DFT results

Formula & Space group & Method & Density [g/cm³] & Energy above competing phases [meV/atom] & Cohesive energy [eV/atom] \\
\hline
RhFeO3 & R-3 & r2SCAN+rVV10 & 6.66 & 59 & 5.14 \\